First-principles data

DFT-r2SCAN run on H_i near the SiO2/Si(001) interface in model 2, Δz = 1.1 Å into Si from interface 1, 2 Si bonded in the +1 state, 1 Si in the -1 state (remark: one site in one model; a metastable level in HSE06; includes a wider rearrangement of the stack; its depth differs with its charge; the same calculation in HSE06 missed its lab check) finished: energy of the 0/-1 charge transition level above the valence-band maximum of silicon = 0.53 eV
TASK run on regular Si-Si bond with added NH near the interface of Si4O5N2 on Si(001), depth in a-Si4O5N2 = 0.1 Å, relative to interface 2 (remark: one site in one model; one charge is only metastable; a lower structure may be missing; the passivant doesn't stay bonded at the defect; the defect moves or rebonds away from this site; the same calculation in HSE06 missed its lab check) finished: energy of the +2/0 charge transition level above the valence-band maximum of silicon = -0.91 eV, energy of the +1/0 charge transition level above the valence-band maximum of silicon = -1.57 eV